First-principles data

Crystal & Space group & System & Method & Remark & Result \\
\hline
orthorhombic yttrium(III) fluoride & - & interstitial Fe diffusion, q=0, unpaired electrons: 2 & RPA+ on HSE06's orbitals & The lowest form's or the saddle's largest moves, in the smaller cell and then in HSE06, add up to over 0.8 Å, so HSE06's value is less sure; this method missed its lab check & E$_m$ along [0 1 0] 0.20 eV \\
Ca$_3$Ge$_4$ & No. 176 & In replacing Ge, Wyckoff position 6h (0.37, 0.06, 0.25), at the chemical potential limit most favourable to the defect & r²SCAN with HSE06 band edges & - & defect formation enthalpy with the Fermi energy at midgap 0.78 eV \\
cubic aluminium arsenide & - & C replacing As complexed with Te replacing As & HSE & - & binding energy E$_b$ ((C$_\text{As}$-Te$_\text{As}$)$^{0}$ from C$_\text{As}^{1-}$ + Te$_\text{As}^{1+}$, energy cost of separating the pair) 0.42 eV \\
RhGeTe & No. 61 & H interstitial, at the chemical potential limit most favorable to the defect & r²SCAN with HSE06 band edges & - & formation energy (charge +1, Fermi level at VBM) 0.84 eV; formation energy (charge 0, Fermi level at VBM) 1.50 eV \\